At the DFT (PBEsol) level, Nb3FeCu intermetallic (Fmmm, No. 69) (-2.25% biaxial strain parallel to (001)) shows a density of states within about 0.2 eV of the Fermi level of 1.063 states/eV per atom, an energy relative to the unstrained cell of 7.380 meV/atom and a mean in-plane stress, positive in tension of -3.683 GPa.
At the r2SCAN meta-GGA level, PbTiP2O8 (C2/m) (on the lattice of CaTiP2O8) shows a mean distance to the nearest neighbour of 1.636 Å and a mean distance from the Pb site to its 6 nearest neighbours of 2.534 Å.
At the r2SCAN meta-GGA level, Al7P4As3 (R3m, No. 160) shows a hole mass (harmonic mean over directions) of 0.417 m_e.
At the r2SCAN+rVV10 level, copper chromium niobium sulfide (Cu2Cr3NbS8) (R-3m, No. 166) shows a net moment of 0.64 μB per atom.
According to r2SCAN+rVV10, HfV6Mn2 intermetallic (C2/m, No. 12) has a volume of 13.3 Å³ per atom.
According to AM05+U, AmOCl (americium oxychloride) (P4/nmm, No. 129) ([110] axis strained uniaxially by +0.75%) has a largest spin moment on one atom of 6.116 μB.
According to HSE06 hybrid DFT, Ge3Si4C3 (Cm, No. 8) has a calculated band gap of 0.00 eV.
According to HSE06 hybrid DFT, Ge6SSe3Te2 (P3m1, No. 156) has a calculated band gap of 0.70 eV.
According to r2SCAN+rVV10, manganese tantalum selenide (MnTaSe3) (P21/m, No. 11) (remark: doubtful: it relaxed to a cell whose proportions differ from the given one's by over 8%) has a volume of 20.7 Å³ per atom.
According to r2SCAN meta-GGA, hafnium titanium silicide (HfTiSi4) (F222, No. 22) has a density of states within about 0.2 eV of the Fermi level of 0.324 states/eV per atom.
At the DFT (PBEsol) level, lanthanum iridium rhodium germanide (La2Ir3RhGe4) (P-4m2, No. 115) (5 GPa) shows a calculated band gap of 0.00 eV.
At the HSE06 hybrid DFT level, Pb3GeTeSSe2 (C2/m, No. 12) shows a calculated band gap of 0.78 eV.